Computed values

crystal & space group & system & theory & remark & result \\
\hline
α-quartz SiO2 & P3_221 & B_Si-Cu_i complex, charge 0, C1 symmetry, local vibrational mode: the 4th highest of 4, in a phonon gap & DFT (r2SCAN) & its lab check passed, but had no case like this; may lie within the host's longitudinal optical band & harmonic wavenumber 895 cm^-1; harmonic vibrational frequency with the defect's ¹¹B replaced by ¹⁰B 921 cm^-1 \\
diamond cubic Si & - & Pt_Si-O_i complex, charge -1, Cs symmetry, local vibrational mode: the highest of 2, an asymmetric Si-O-Si stretch & PBEsol at r2SCAN's lattice & - & vibrational wavenumber in the harmonic approximation using a cell with 64 sites and a single k point 1068 cm^-1 \\
3C-SiC & F-43m & interstitial N, 3C polytype, charge +2, C2v symmetry, local vibrational mode: the only one, mainly a stretch of C-N & RPBE at r2SCAN's lattice & - & harmonic wavenumber 1495 cm^-1 \\
hydroxylated α-Al2O3(0001) surface with 15.3 bridging OH groups per nm² & - & gain peak (mostly the O-H stretch of weakly hydrogen-bonded OH bonded to two Al; the lower in wavenumber of 2 such) in the infrared difference spectrum (after less before, reacting groups only, field normal to the surface, 20 cm-1 line width) of the step O-H* + MoOCl4 → O-MoOCl3* + HCl, 1.4 nm² surface cell & r2SCAN+rVV10 & such values missed their lab check in r2SCAN+rVV10; the product may have lower forms & harmonic wavenumber 3588 cm^-1 \\
o-HfO2 & Pca2_1 & H_i-O_i complex, charge +1, at a 3-fold site of O, C1 symmetry, local vibrational mode: the highest of 4, mainly a stretch of O-H & HSE06 at r2SCAN's lattice & the structure may be metastable in r2SCAN & harmonic wavenumber 3701 cm^-1 \\
beta-Si3N4 & P63/m & Mg on Si's site, charge -1, Cs symmetry, local vibrational mode: the highest of 3, mostly of atoms other than the defect's Mg & PBEsol at r2SCAN's lattice & - & harmonic wavenumber 1191 cm^-1 \\